Calculated properties

According to r2SCAN, a Zn atom (bonded to 3 O; to 4 O without the defect; 2.58 Å from the defect) at an O vacancy holding one H (charge +1; as H on metal; the missing O was bonded to 2 In, 1 Ga and 1 Zn; nearest metals Ga at 1.7 Å, In at 2.4 Å, Zn at 2.6 Å, In at 2.8 Å and Zn at 3.2 Å) in glassy InGaZnO4 (remark: such values missed their lab check; a learned potential made the glass) has a ⁶⁷Zn C_Q of 49.6 MHz and an asymmetry ηQ of the quadrupole coupling tensor of 0.77.